First-principles data

## panichiite (ammonium chlorostannate)
r²SCAN+rVV10 results
N–H nearest-neighbor distance: 1.02 Å
Sn–Cl nearest-neighbor distance: 2.44 Å

## Ag2GeTe4 (space group I-42m)
r²SCAN+rVV10 results
Ge–Te nearest-neighbor distance: 2.61 Å
Ag–Te nearest-neighbor distance: 2.73 Å

## Li2PuO4 (space group Pnma)
r²SCAN results
Pu–O nearest-neighbor distance: 1.87 Å
Li–O nearest-neighbor distance: 1.89 Å

## Ra2Ti6O11N2 (space group Cm)
r²SCAN results
Ti–O nearest-neighbor distance: 1.81 Å
Ti–N nearest-neighbor distance: 1.91 Å
Ra–O nearest-neighbor distance: 2.73 Å

## Y5PuS6 (space group C2/m)
r²SCAN results
Y–S nearest-neighbor distance: 2.74 Å
Pu–S nearest-neighbor distance: 2.80 Å

## V5Ge3 (space group P63/mcm)
r²SCAN results
V–Ge nearest-neighbor distance: 2.49 Å
shortest V–V distance: 2.49 Å

## YScCu2 (space group P4/mmm)
r²SCAN results
Sc–Cu nearest-neighbor distance: 2.78 Å
Y–Cu nearest-neighbor distance: 3.03 Å

## Fe6Pd12N (space group R-3m)
r²SCAN results
Fe–N nearest-neighbor distance: 2.04 Å
Fe–Pd nearest-neighbor distance: 2.62 Å